First-principles data

| compound | space group | theory | site magnetic moment (max.) [μ_B] | saturation magnetisation μ_0M_s [T] | abs(P(EF)) [%] | E(lowest non-FM order) − E(FM) [meV per magnetic atom] |
|---|---|---|---|---|---|---|
| WMn3B4 | No. 6 | r²SCAN | 2.54 | 1.15 | 9 | 75 |